Calculated properties

r2SCAN run on TiNbC2 [P4/mmm] finished: ρ = 6.367 g/cc, mean distance to the closest neighbouring atom = 2.202 Å
PBEsol run on GaAl₅As₆ [Cm] finished: ρ = 3.954 g/cc, mean distance to the closest neighbouring atom = 2.458 Å, length of lattice vector a = 17.47 Å, unit-cell parameter b = 4.019 Å, c lattice constant = 8.039 Å, angle between the a and c axes of the conventional cell = 103.3 degrees
PBEsol run on NbZrN2 [P4/mmm] finished: ρ = 7.915 g/cc, mean distance to the closest neighbouring atom = 2.231 Å, length of lattice vector a = 3.156 Å, c lattice constant = 4.470 Å, mean bond length between the Nb site and its 6 nearest neighbours = 2.232 Å
r2SCAN run on Zr₂TiWSi₄ [Pmm2] finished: ρ = 6.581 g/cc, mean distance to the closest neighbouring atom = 2.581 Å, length of lattice vector a = 3.616 Å, unit-cell parameter b = 7.470 Å, c lattice constant = 4.919 Å, mean bond length between the W site and its 6 nearest neighbours = 2.563 Å
PBEsol run on AgInCu [Imm2] finished: ρ = 9.623 g/cc, mean distance to the closest neighbouring atom = 2.715 Å, length of lattice vector a = 3.250 Å, mean bond length between the Cu site and its 12 nearest neighbours = 2.888 Å
PBEsol run on Ba3Y2O6 [I4/mmm] finished: ρ = 5.689 g/cc, mean distance to the closest neighbouring atom = 2.275 Å, length of lattice vector a = 4.342 Å, mean bond length between the Y site and its 5 nearest neighbours = 2.188 Å
PBEsol run on TiTaO₄ [Cmc2₁] finished: ρ = 6.623 g/cc, mean distance to the closest neighbouring atom = 1.929 Å, length of lattice vector a = 3.640 Å, unit-cell parameter b = 15.95 Å, c lattice constant = 5.057 Å, mean bond length between the Ti site and its 7 nearest neighbours = 2.178 Å
LDA run on Ge3Sn [P63mc] finished: ρ = 5.598 g/cc, mean distance to the closest neighbouring atom = 2.494 Å, length of lattice vector a = 4.126 Å, c lattice constant = 13.54 Å, mean bond length between the Sn site and its 4 nearest neighbours = 2.578 Å
PBEsol run on Hf₅SiN₈ [I4̄] finished: ρ = 9.651 g/cc, mean distance to the closest neighbouring atom = 1.938 Å, length of lattice vector a = 7.356 Å, c lattice constant = 6.566 Å, mean bond length between the Hf site and its 4 nearest neighbours = 2.107 Å
PBE run on InCu7O4 [R-3m], at 8 GPa finished: ρ = 6.774 g/cc, mean distance to the closest neighbouring atom = 1.930 Å, shortest Cu–X distance (X in the first shell) = 1.838 Å, longest Cu–X distance (X = first-shell neighbor) = 1.874 Å, volumetric strain = -12.47 %
PBE+D3(BJ) run on ZrS₂ [Pa3̄] finished: ρ = 4.161 g/cc, mean distance to the closest neighbouring atom = 2.571 Å, length of lattice vector a = 6.283 Å, minimum Zr–neighbor distance d_min = 2.571 Å [observed: ZrS2 (hexagonal, P-3m1): density 3.82 g/cm³ (theoretical density)]
rev-vdW-DF2 run on bcc Si [Im3̄m] finished: ρ = 3.116 g/cc, mean distance to the closest neighbouring atom = 2.689 Å, length of lattice vector a = 3.105 Å, minimum Si–neighbor distance d_min = 2.689 Å [observed: Si (Fd-3m): density 2329 kg/m³ (293 K)]
r2SCAN run on Ni3Au3Sn2 [R-3m] finished: ρ = 12.85 g/cc, mean distance to the closest neighbouring atom = 2.596 Å, length of lattice vector a = 4.316 Å, c lattice constant = 24.14 Å, average first-shell bond length around the Ni site = 2.706 Å
LDA run on cubic Sr₂ZnMoO₆, under uniaxial strain of -2% in the [001] direction finished: ρ = 6.100 g/cc, mean distance to the closest neighbouring atom = 2.059 Å, shortest O–X distance (X in the first shell) = 1.866 Å, longest O–X distance (X = first-shell neighbor) = 2.036 Å, strain averaged over the two transverse directions = 0.687 %
r2SCAN run on TaCuBr₂F [Pmmm] finished: ρ = 6.250 g/cc, mean distance to the closest neighbouring atom = 2.484 Å, length of lattice vector a = 3.144 Å, unit-cell parameter b = 4.085 Å, mean bond length between the Ta site and its 2 nearest neighbours = 2.043 Å
PBEsol run on Mg₅S₄Se [R3m] finished: ρ = 2.352 g/cc, mean distance to the closest neighbouring atom = 2.456 Å, length of lattice vector a = 4.044 Å, c lattice constant = 49.17 Å, mean bond length between the Mg site and its 4 nearest neighbours = 2.471 Å
PBEsol run on Pd [Im-3m] finished: ρ = 12.00 g/cc, mean distance to the closest neighbouring atom = 2.674 Å, length of lattice vector a = 3.088 Å, mean bond length between the Pd site and its 8 nearest neighbours = 2.674 Å [observed: Pd (cubic, Fm-3m): density 12.02 g/cm³ (293 K)]
LDA run on ZrSi5N8 [I-4] finished: ρ = 3.956 g/cc, mean distance to the closest neighbouring atom = 1.746 Å, length of lattice vector a = 6.645 Å, c lattice constant = 6.534 Å, mean bond length between the Zr site and its 4 nearest neighbours = 1.986 Å
PBEsol run on ScTiN₂ [P3̄m1] finished: ρ = 4.955 g/cc, mean distance to the closest neighbouring atom = 2.151 Å, length of lattice vector a = 3.059 Å, c lattice constant = 14.99 Å
PBEsol run on Pb₂SnTiO₆ [R3m] finished: ρ = 8.662 g/cc, mean distance to the closest neighbouring atom = 2.073 Å, length of lattice vector a = 5.669 Å
PBE run on InGa3Al2Sb6 [Cm] finished: ρ = 4.925 g/cc, mean distance to the closest neighbouring atom = 2.703 Å, length of lattice vector a = 23.11 Å, unit-cell parameter b = 4.452 Å, c lattice constant = 7.705 Å, angle between the a and c axes of the conventional cell = 109.4 degrees
PBEsol run on fluorite-type PtGa₂ finished: ρ = 10.70 g/cc, mean distance to the closest neighbouring atom = 2.564 Å, length of lattice vector a = 5.922 Å, mean bond length between the Ga site and its 4 nearest neighbours = 2.564 Å [observed: a = 5.91 Å (C1 (fluorite or antifluorite type))]
PBE run on KMnP₂S₇ [C2] finished: ρ = 2.262 g/cc, mean distance to the closest neighbouring atom = 2.195 Å, length of lattice vector a = 8.683 Å, unit-cell parameter b = 9.930 Å, c lattice constant = 6.549 Å, angle between the a and c axes of the conventional cell = 98.45 degrees
rev-vdW-DF2 run on WReS₂Te₂ [P6̄m2] finished: ρ = 8.819 g/cc, mean distance to the closest neighbouring atom = 2.570 Å, length of lattice vector a = 3.403 Å, c lattice constant = 12.94 Å, mean bond length between the Re site and its 6 nearest neighbours = 2.423 Å